Simulation summary

amorphous InGaZnO4 with a low mass density of 5.53 g cm⁻³, O atom (of a hydroxyl; neighbours Ga at 1.94 Å (which has 4 O), Zn at 2.08 Å (4 O), Zn at 2.11 Å (4 O); H at 0.986 Å; 0.99 Å from the defect) at interstitial H (charge +1; as a hydroxyl; nearest metals Zn at 2.5 Å, Ga at 2.5 Å, Zn at 2.5 Å, Ga at 2.7 Å and Zn at 3.0 Å), 1 eV broadening, energy scale calibrated to ZnO's measured peak; LAK with a full core hole on r²SCAN geometries (remark: not checked against measurements; a learned potential made the glass); peak cross-section of the O K-edge absorption (the only peak) 1.55 Mb